Simulation summary

Compound	Symmetry	Case	Theory	Energy relative to the unstrained cell [meV/atom]	Mean in-plane stress, positive in tension [GPa]
AlN	-	(0001) plane strained biaxially by +2%, remaining dimensions unchanged	MEAM (force field)	13.03	9.509
Hg4TeSe3	P-43m	(001)-plane biaxial strain: +3%	Stillinger-Weber (force field)	9.061	1.607